At the LAK on r2SCAN geometries level, an O atom (bonded to 2 In and 2 Ga; 2.80 Å from the defect) at an O vacancy holding two H (charge 0; as two H on metals; the missing O was bonded to 2 In and 1 Zn; nearest metals In at 2.0 Å, Zn at 2.1 Å, In at 2.1 Å, Zn at 3.6 Å and Zn at 3.6 Å) in low-density non-crystalline InGaZnO4 (mass density 5.53 g/cm³) (remark: such values missed their lab check; a learned potential made the glass) shows a ¹⁷O QCC (C_Q) of -1.94 MHz.